DFT results

Ca1 Cu4 P2 [R-3m, #166], under biaxial strain of +0.5% in the (0001) plane | r2SCAN (remark: without LO-TO splitting) | ω_max(Γ) 293 cm⁻¹
Hg5 S3 Se2 [R3m, #160] | r2SCAN (remark: without LO-TO splitting) | ω_max(Γ) 272 cm⁻¹
Mo1 Se3 Te1 Ti1 [P3m1, #156] | rVV10 (remark: without LO-TO splitting) | ω_max(Γ) 296 cm⁻¹
Cd2Hg2ZnS5 [R3m] | r2SCAN (remark: without LO-TO splitting) | ω_max(Γ) 320 cm⁻¹
rock-salt HfC [Fm-3m, #225], under biaxial strain of +2% in the (111) plane | SG4 (remark: without LO-TO splitting) | ω_max(Γ) 436 cm⁻¹
Au2ZnSiO4 [I-4] | PBEsol (remark: without LO-TO splitting) | ω_max(Γ) 850 cm⁻¹
Br1 Cl5 Cs2 Ge1 [I4mm, #107], [110] axis strained by +1.6%, remaining dimensions unchanged | r2SCAN (remark: without LO-TO splitting) | ω_max(Γ) 297 cm⁻¹
Cu4 Li1 Ti1 [F-43m, #216] | PBEsol (remark: without LO-TO splitting) | ω_max(Γ) 368 cm⁻¹
Al1 Nb1 Pd2 [P4/mmm, #123], under 4 GPa | MACE-MPA-0 (machine-learned potential) (remark: without LO-TO splitting) | ω_max(Γ) 312 cm⁻¹
ZnAl2GeN4 [I-42m] | BEEF-vdW (remark: without LO-TO splitting) | ω_max(Γ) 702 cm⁻¹
As1 Au2 Na4 P1 [Amm2, #38] | PBEsol (remark: without LO-TO splitting) | ω_max(Γ) 328 cm⁻¹
Br1 N1 Th1 [P4/nmm, #129], under biaxial strain of -1.5% in the (001) plane | HSE06 (remark: doubtful: it relaxed to a cell whose proportions differ from the given one's by over 8%; without LO-TO splitting) | ω_max(Γ) 630 cm⁻¹